Mg2Zn3S4Se (space group I-4m2) by AM05 -> ΔHf -0.94 eV/atom